First-principles data

Q: What does r2SCAN+rVV10 with HSE06 band edges give for a Mo-on-As substitution in monoclinic As$_{2}$Se$_{3}$ (Wyckoff position 4e, coordinated by 3 Se at 2.43 Å on average) (remark: a lower state may be missing; less sure for a partly filled d or f shell; a charge may not be stable)?
A: The (+2/+1) CTL above the VBM is 0.18 eV, the (+2/+1) CTL below the CBM is 1.81 eV, the (-1/-2) CTL above the VBM is 1.95 eV and the (-1/-2) CTL below the CBM is 0.04 eV.

Q: What does G₀W₀@r2SCAN + r2SCAN relaxation energies give for a S-on-O substitution in ordered Hf$_{0.5}$Zr$_{0.5}$O$_{2}$ (space group P2$_{1}$) (ordered alloy, 2a site coordinated by 2 Zr, 1 Hf and 1 O at an average distance of 2.21 Å) (remark: the host's gap may be too narrow; not converged with the cell's size; not checked against measurements)?
A: The (+2/0) CTL above the VBM is 1.92 eV.